SCAN+rVV10 gives LaAlSe2 [Cm] a volume of 24.8 Å³ per atom.